DFT results

r²SCAN+rVV10 run on ordered Ba0.5Ca0.5AgBi (space group P-3m1, trigonal) finished: interband ε2 (3 eV) = 15, interband ε2 (5 eV) = 6.4
r2SCAN run on Ta7Ru6B8 (space group P6/m, hexagonal) finished: interband ε2 (0.5 eV) = 46, interband ε2 (0.75 eV) = 37, interband ε2 (1 eV) = 34, interband ε2 (1.25 eV) = 32, interband ε2 (1.5 eV) = 31, interband ε2 (2 eV) = 29
r2SCAN run on Y10Si3Sb3 (space group P-62m, hexagonal) finished: interband ε2 (0.5 eV) = 36, interband ε2 (0.75 eV) = 24, interband ε2 (1 eV) = 15, interband ε2 (1.25 eV) = 11, interband ε2 (1.5 eV) = 17, interband ε2 (2 eV) = 15
r2SCAN run on Sc2RuPt (space group P4/mmm, tetragonal) finished: interband ε2 (3 eV) = 13, interband ε2 (5 eV) = 12
r2SCAN run on La3Pt4Al7 (space group C2/m, monoclinic) finished: interband ε2 (0.5 eV) = 77, interband ε2 (0.75 eV) = 56, interband ε2 (1 eV) = 43, interband ε2 (1.25 eV) = 38, interband ε2 (1.5 eV) = 31, interband ε2 (2 eV) = 19
r2SCAN run on BaLaCuSi3 (space group Fmmm) finished: interband ε2 (3 eV) = 15, interband ε2 (5 eV) = 8.5
r2SCAN run on Zr3Rh2Au3 (space group P-62m) finished: interband ε2 (3 eV) = 17, interband ε2 (5 eV) = 10
r2SCAN run on Mg5In2Sn (space group Immm, orthorhombic) finished: interband ε2 (0.5 eV) = 92, interband ε2 (0.75 eV) = 54, interband ε2 (1 eV) = 37, interband ε2 (1.25 eV) = 36, interband ε2 (1.5 eV) = 44, interband ε2 (2 eV) = 26
r2SCAN run on Y3Au4In2 (space group Amm2) finished: interband ε2 (3 eV) = 14, interband ε2 (5 eV) = 6.8
r2SCAN run on YSc2Cu4Ge4 (space group Immm, orthorhombic) finished: interband ε2 (0.5 eV) = 43, interband ε2 (0.75 eV) = 19, interband ε2 (1 eV) = 16, interband ε2 (1.25 eV) = 17, interband ε2 (1.5 eV) = 17, interband ε2 (2 eV) = 21
r2SCAN run on Hf2TiNiRh2Al3 (space group Amm2, orthorhombic) finished: interband ε2 (3 eV) = 16, interband ε2 (5 eV) = 9.3
r2SCAN run on Pd3Cu (space group I4/mmm, tetragonal) finished: interband ε2 (0.5 eV) = 101, interband ε2 (0.75 eV) = 87, interband ε2 (1 eV) = 56, interband ε2 (1.25 eV) = 38, interband ε2 (1.5 eV) = 29, interband ε2 (2 eV) = 18